Computed values

PET-OMAD-S (machine-learned potential) run on MgGeSe₃ [R3̄] (remark: without LO-TO splitting) finished: highest-frequency Γ mode without LO–TO splitting = 264 cm^-1
GGA-PBEsol run on hcp ruthenium, at 3 GPa (remark: without LO-TO splitting) finished: highest-frequency Γ mode without LO–TO splitting = 272 cm^-1